Computed values

crystal & space group & system & method & remark & result \\
\hline
Rb$_{2}$PdF$_{6}$ & Fm$\bar{3}$m, #225 & sulfur incorporated on the fluorine sublattice & r2SCAN with HSE06 band edges & - & transition level above valence band (+1/0) 2.22 eV; transition level below conduction band (+1/0) 2.39 eV; transition level above valence band (0/-1) 4.15 eV; transition level below conduction band (0/-1) 0.46 eV \\
4H-SiC & P63mc & Sc on Si's site next to a vacancy of C & DFT-r2SCAN & - & transition level above valence band (+1/0) 1.13 eV; transition level above valence band (0/-1) 1.69 eV; transition level above valence band (-1/-2) 2.29 eV \\
RbGe3As3 & Pnma & O on As's site, site 4c at 0.12 0.25 0.42 & DFT-HSE06 & further charges may be stable & transition level above valence band (+1/-1) 0.69 eV; transition level below conduction band (+1/-1) 0.53 eV \\
zircon-type YAsO$_{4}$ & - & antisite arsenic on the yttrium sublattice & DFT-HSE06 & further charges may be stable & transition level above valence band (+2/0) 0.81 eV; transition level below conduction band (+2/0) 5.30 eV \\
α-KHF2 & I4/mcm & S on F's site & DFT-HSE06 & further charges may be stable & transition level above valence band (+3/+2) 3.16 eV; transition level below conduction band (+3/+2) 6.24 eV; transition level above valence band (+2/+1) 3.31 eV; transition level below conduction band (+2/+1) 6.09 eV; transition level above valence band (+1/0) 4.14 eV; transition level below conduction band (+1/0) 5.26 eV \\
theta-Al$_{2}$O$_{3}$ & C2/m, #12 & nitrogen incorporated on the oxygen sublattice neighboring a vacant aluminum site & DFT-r2SCAN & N_O–v_Al can rearrange into a lower defect & transition level above valence band (+1/0) 1.69 eV; transition level above valence band (0/-2) 1.74 eV \\
AlSiO3 & P-31m & F on O's site & DFT-HSE06 & - & transition level above valence band (+1/0) 4.36 eV; transition level below conduction band (+1/0) 2.45 eV; transition level above valence band (0/-1) 4.93 eV; transition level below conduction band (0/-1) 1.88 eV \\
m-HfO$_{2}$ & - & nitrogen incorporated on the oxygen sublattice neighboring nitrogen incorporated on the oxygen sublattice & DFT-HSE06 & - & transition level above valence band (+4/+3) 1.33 eV; transition level below conduction band (+4/+3) 4.35 eV; transition level above valence band (+3/+2) 2.09 eV; transition level below conduction band (+3/+2) 3.60 eV; transition level above valence band (+2/+1) 2.51 eV; transition level below conduction band (+2/+1) 3.18 eV \\
La$_{3}$ZnGaSe$_{7}$ & P6$_{3}$, #173 & magnesium incorporated on the lanthanum sublattice & r2SCAN+rVV10 with HSE06 band edges & further charges may be stable & transition level above valence band (0/-1) 0.45 eV; transition level below conduction band (0/-1) 2.00 eV \\
Sr3ScP3 & P21/c & Li on Sr's site, site 4e at 0.31 0.74 0.79 & r2SCAN+rVV10 with HSE06 band edges & - & transition level above valence band (+3/0) 0.28 eV; transition level below conduction band (+3/0) 2.06 eV; transition level above valence band (0/-1) 0.37 eV; transition level below conduction band (0/-1) 1.98 eV \\
ordered Mg$_{0.5}$Hg$_{0.5}$SnAs$_{2}$ & I$\bar{4}$, #82 & lithium incorporated on the magnesium sublattice & DFT-HSE06 & - & transition level above valence band (0/-1) 0.01 eV; transition level below conduction band (0/-1) 0.44 eV \\
CaTe$_{2}$O$_{5}$ & P2$_{1}$/c, #14 & antisite tellurium on the calcium sublattice & r2SCAN with HSE06 band edges & further charges may be stable & transition level above valence band (+4/+2) 0.98 eV; transition level below conduction band (+4/+2) 3.74 eV; transition level above valence band (+2/0) 2.76 eV; transition level below conduction band (+2/0) 1.96 eV; transition level above valence band (0/-1) 3.36 eV; transition level below conduction band (0/-1) 1.36 eV \\
ordered In$_{0.5}$Al$_{0.5}$N & I$\bar{4}$2d, #122 & vacant aluminum site & r2SCAN with HSE06 band edges & - & transition level above valence band (+3/+2) 0.96 eV; transition level below conduction band (+3/+2) 1.58 eV; transition level above valence band (+2/+1) 1.21 eV; transition level below conduction band (+2/+1) 1.32 eV; transition level above valence band (-1/-2) 2.29 eV; transition level below conduction band (-1/-2) 0.24 eV \\
ordered Ga$_{0.25}$Al$_{0.75}$N & P$\bar{4}$3m, #215 & iron incorporated on the gallium sublattice & DFT-HSE06 & - & transition level above valence band (+1/0) 0.34 eV; transition level below conduction band (+1/0) 4.29 eV; transition level above valence band (0/-1) 3.34 eV; transition level below conduction band (0/-1) 1.29 eV \\
InGaZnO$_{4}$ & P2/m, #10 & zinc divacancy, ordered alloy phase & DFT-r2SCAN & v_Zn–v_Zn can rearrange into a lower defect & transition level above valence band (-1/-3) 0.97 eV \\
benitoite-type KMgP$_{3}$O$_{9}$ & - & potassium self-interstitial & DD-RSH-CAM & further charges may be stable & transition level above valence band (+1/0) 8.43 eV; transition level below conduction band (+1/0) 1.70 eV \\